DFT-HSE06 predicts that rhombohedral CsAgCl₂ (R3̄m, no. 166) has a calculated band gap of 4.03 eV. Experiment gives CsAgCl2 (Cmcm) an optical gap of 4.38 eV (powder, indirect, microcrystals grown with NaCl additive (Na/Ag = 0.5), Tauc plot).